DFT results

Calculations on Ba4Hf3O10 (I4/mmm) with HSE06 yield a lowest optical phonon frequency at Γ (imaginary shown as negative) of 52.39 cm^-1.
Calculations on ZrSn2S4Se2 (P3m1) ([11-20] axis strained uniaxially by -1.5%) with optB88-vdW yield a ΔE vs. the undeformed cell of 1.862 meV/atom and a uniaxial normal stress (compression negative) of -1.640 GPa.
Calculations on strontium indate (P21) with r2SCAN yield a ⟨d_NN⟩ (In site, 4-fold coordination) of 2.110 Å.
With BEEF-vdW, we obtain for La4CuGa (P4/mmm) an average volume per atom of 30 A^3/atom.